r²SCAN+rVV10//rev-vdW-DF2 run on H2 adsorbed on Ir(111) precovered with 5.8 I per nm², 1.03 nm² cell (remark: the same calculation in rev-vdW-DF2 missed its lab check on clean surfaces; an adsorbed state may be short-lived; only a state on top of the layer, and a chemisorbed one may have been missed) finished: adsorption energy (negative if bound) = -0.11 eV
PBE0-D3(BJ)//ωB97X-D3(BJ) run on appearance of Cl⁺ from gaseous IrCl₃(OH) under electron impact (co-products: IrCl₂(OH) + 2 e⁻) (remark: not checked against measurements; a ground state's spin is unsure) finished: thermochemical threshold energy at 0 K = 15.49 eV
RPBE-D3//r²SCAN+rVV10 run on Mo(NMe2)4 adsorbed on dried amorphous SiO2, with strained, exposed Si and 1.4 free OH per nm², coverage 0.69 per nm², intact (remark: the same calculation in r2SCAN+rVV10 missed its lab check; its spin isn't that in which it was relaxed; not fully relaxed; one small patch, and a learned potential made the glass; the surface is metastable, as it has a lower form; at best metastable, as a reacted form is lower in r2SCAN+rVV10) finished: adsorption energy (negative if bound) = -1.52 eV
r²SCAN on r²SCAN+rVV10 geometries run on bare Mo(110) surface, C atom (bonded to 2 H, O and C) of intact adsorbed SiMe3(OEt), coverage 0.89 per nm² finished: Bader charge of C (ground state) = 0.44 e, Bader charge of C (with the core hole, counting its charge) = -0.61 e, adsorbate's gain of Bader electrons with the core hole (which overstates the charge transfer) = 0.45
a collision-limit estimate on ωB97M-V//PBE0-D3(BJ) run on gas-phase reaction Sn(OSiMe3)4 → Sn(OSiMe3)3 + OSiMe3 (remark: not checked against measurements) finished: log10 of an upper bound on the high-pressure rate constant in s⁻¹ (200 °C) = -24.0, log10 of an upper bound on the high-pressure rate constant in s⁻¹ (300 °C) = -16.2, log10 of an upper bound on the high-pressure rate constant in s⁻¹ (400 °C) = -10.8
r²SCAN-D4/SMD//B3LYP-D4 run on the aqueous cleavage of the Si-O bond of Si(OH)3-OGa(OH)2(H2O) (a cluster model of a silicate of Ga) by water, 3 further explicit waters, in pure water, associative path (remark: this method missed its lab check; includes the metal's uptake of water; the metal may hold too few waters; forms with a further bridge, which can be much lower, were left out) finished: Gibbs energy of the reactant complex relative to the separated reactants (25 °C) = -25.8 kJ/mol, Gibbs energy of the first transition state relative to the separated reactants (Si-O forms, 25 °C) = 40.7 kJ/mol, Gibbs energy of the first intermediate relative to the separated reactants (adduct, 25 °C) = 38.8 kJ/mol, Gibbs energy of the second transition state relative to the separated reactants (H transfer, 25 °C) = 48.5 kJ/mol, Gibbs energy of the second intermediate relative to the separated reactants (adduct, 25 °C) = 30.4 kJ/mol, Gibbs energy of the third transition state relative to the separated reactants (Si-O breaks, 25 °C) = 39.9 kJ/mol
rev-vdW-DF2 run on OH-covered monoclinic HfO₂(-111) (2.3 terminal OH nm⁻², 2.3 bridging OH nm⁻²), band of the antisymmetric Hf-O stretch of O bonded to three Hf (mixed with the skeletal bend at Hf bonded to Cl and six O; one mode per cell) at the reacting site after the step O-H* + HfCl4 → O-HfCl3* + HCl, 1.3 nm² cell (remark: such values missed their lab check in r2SCAN+rVV10; the product may have lower forms) finished: harmonic wavenumber = 647 cm-1
HSE06 on r²SCAN geometries run on amorphous multicomponent oxide with In, Ga and Zn cations in a mole ratio of 1:3:6, O atom (neighbours Ga at 1.81 Å (which has 3 O), Ga at 1.86 Å (5 O), Zn at 2.00 Å (4 O); 3.15 Å from the defect) at an O vacancy (charge +1; the missing O was bonded to 2 Ga and 1 Zn; nearest metals Ga at 1.6 Å, Ga at 1.8 Å, Zn at 2.5 Å, Ga at 3.4 Å and Zn at 3.5 Å) (remark: a learned potential made the glass; this form is never the stable one in HSE06) finished: net s spin on the atom (in its PAW sphere) = 0.002 electrons, net p spin on the atom (in its PAW sphere) = 0.061 electrons
HISS run on zinc-blende Si₀.₅Ge₀.₅, V_Si–Fᵢ, an ordered alloy, net spin 0 μB at charge +1 and 1 μB at charge 0 (remark: the same atoms are lower as another defect; this method missed its lab check) finished: transition level above valence band (+1/0) = 0.36 eV, transition level below conduction band (+1/0) = 0.99 eV
B2GP-PLYP-D3(BJ)//ωB97X-D3(BJ) run on gaseous SiH3F, name: fluorosilane (remark: not checked against measurements) finished: adiabatic ionization energy (the cation is in loosely held pieces) = 11.09 eV
DFT (r2SCAN) run on amorphous multicomponent oxide with In, Ga and Zn cations in a mole ratio of 2:1:2, In atom (bonded to 6 O at 2.08 to 2.40 Å), defect-free, quenched sample 2 (remark: such values missed their lab check, which had only other elements; a learned potential made the glass) finished: quadrupole coupling C_Q of ¹¹⁵In = 254 MHz, field-gradient asymmetry η = 0.24
ωB97M-V//PBE0-D3(BJ) run on gas-phase reaction Bi(OtBu)3 → Bi(OH)(OtBu)2 + Me2C=CH2 (remark: not checked against measurements) finished: activation enthalpy at 298 K (one step) = 232.6 kJ/mol, Gibbs energy of activation at 298 K and 1 bar (one step) = 229 kJ/mol, Gibbs energy of activation at 500 K and 1 bar (one step) = 228 kJ/mol, Gibbs energy of activation at 700 K and 1 bar (one step) = 226 kJ/mol